DFT results

Crystal; Space group; Case; Functional; Remark; Substitution energy E_sub [eV]
ordered Si0.5Sn0.5; Ama2; arsenic on the silicon site (As_Si) (3-fold site), site fraction 1/16; r²SCAN; -; -0.60
D022 Al3Nb; -; germanium on the aluminum site (Ge_Al) (site 2 of 2), site fraction 1/27; PBEsol; -; 0.39
ordered AlP0.2As0.8; R3m; cadmium on the aluminum site (Cd_Al) (site 1 of 5), site fraction 1/15; PBE; doubtful: it includes the strain energy of another functional's geometry; 1.60
ZrN; P63/mmc; carbon on the nitrogen site (C_N), site fraction 1/18; PBE; -; 1.82